NiPd (space group P-6m2), -0.75% biaxial strain in the (10-10) plane | PBE | density of states within about 0.2 eV of the Fermi level 1.981 states/eV per atom | mean Fermi velocity 1.967 10⁵ m/s | spin polarisation near the Fermi level -83.43 % | largest spin moment on one atom 0.887 μB | energy relative to the unstrained cell 1.093 meV/atom | mean in-plane stress, positive in tension -1.861 GPa
NiPtW₂ (space group Pmmm), +1.5% biaxial strain in the (001) plane | r2SCAN | volume 15 Å³/atom
Fe₂NiPt (space group P4mm), +1% uniaxial strain along [001] | PBEsol | magnetic moment 1.6 μB/atom
CFeO₂Sr (space group P4/mmm), +2.4% biaxial strain in the (100) plane | SevenNet-l3i5 (machine-learned potential) | energy relative to the unstrained cell 9.850 meV/atom | mean in-plane stress, positive in tension 5.417 GPa
Cd₃HgS₆Zn₂ (space group P3m1) | PBE | formation energy -0.6 eV/atom
AlN₄Sc₃ (space group P-43m), -0.75% uniaxial strain along [110] | SevenNet-0+D3(BJ) (machine-learned potential) | volume 13 Å³/atom
Mg₈S₇Se (space group P3m1) | PBE | density 2.197 g/cm³ | mean distance to the nearest neighbour 2.471 Å | lattice constant a 4.056 Å | lattice constant c 26.40 Å | mean distance from the Mg site to its 4 nearest neighbours 2.482 Å
BaGeHgSe₄ (space group Ama2), +1.8% shear strain between [001] and [010] | PBEsol | electron effective mass 0.47 m_e